{"formula": "Li2LaSbTe3S", "sg": "Pm", "xc": "evGW@r2SCAN", "calculated Eg [eV]": 1.7}
{"formula": "VNiAs", "sg": "Pnma", "case": "+3% uniaxial strain along [100], other dimensions held", "xc": "MGGAC", "density of states N(E) averaged over approximately EF ± 0.4 eV [states/eV per atom]": 0.583}
{"formula": "Ca2MoRuO6", "sg": "C2/m", "xc": "HSE03", "calculated Eg [eV]": 0.0}
{"formula": "NbCo4Ti5", "sg": "P4/mmm", "xc": "r²SCAN", "remark": "doubtful: it includes the strain energy of another functional's geometry", "enthalpy of formation [eV per atom]": -0.3}
{"formula": "WZnAl2", "sg": "I-4m2", "xc": "GGA-PBEsol", "mean atomic volume [Å³ per atom]": 14}
{"formula": "Sc2SeTe2", "sg": "R-3m", "case": "+0.8% biaxial strain in the (0001) plane", "xc": "r2SCAN+rVV10", "mean atomic volume [Å³ per atom]": 28}
{"formula": "KMnCl3", "sg": "Pm-3m", "xc": "r2SCAN+rVV10", "orientationally averaged effective hole mass (harmonic average) [m_e]": 1.229, "largest local spin magnetic moment μ_spin [μ_B]": 4.463, "measured": "KMnCl3 (β, Pnma): ordered moment 3.78 μB (for Mn, spiral magnetic structure)"}
{"formula": "Ti3V3Ir2", "sg": "R32", "xc": "MACE-MPA-0 (machine-learned potential)", "enthalpy of formation [eV per atom]": -0.5}